Simulation summary

Q: What does ωB97M-V//ωB97X-D3(BJ) give for gaseous Co(CF3)(CO)3⁺ (cation of: tricarbonyl(trifluoromethyl)cobalt)?
A: The ground state multiplicity M is 2.